First-principles data

With r²SCAN, we obtain for the O atom (of those within 4 Å) whose 1s level changes most at interstitial H (charge -1) in InGaZnO$_{4}$ (amorphous, low density, 4.75 g/cm³) (remark: such values missed their lab check; a learned potential made the glass; some sites aren't minima in HSE06; some sites include a lasting rearrangement of the glass; most sites probably have a lower form) a mean absolute ¹⁷O NQCC (C_Q) of 32 oxygen sites of 4.13 MHz, a minimum magnitude of the ¹⁷O quadrupolar coupling constant C_Q over 32 sites of 1.79 MHz, an upper end of the range of ¹⁷O C_Q magnitudes across 32 sites of 6.14 MHz, a variability (1 SD) in the magnitude of the ¹⁷O QCC (C_Q) across 32 sites of 1.17 MHz, a mean absolute nuclear quadrupole coupling constant C_Q of oxygen-17 across the 3 sites bonded to 2 gallium and 1 zinc neighbours of 5.42 MHz and a mean absolute nuclear quadrupole coupling constant C_Q of oxygen-17 across the 3 sites bonded to 2 indium and 1 gallium neighbours of 4.98 MHz.